| Crystal | Space group | Case | Functional | γ_surf [J/m^2] |
|---|---|---|---|---|
| Al₅CoCu | R3m | (112̄0)-oriented surface, 7.0 Å film | GGA-PBEsol | 1.43 |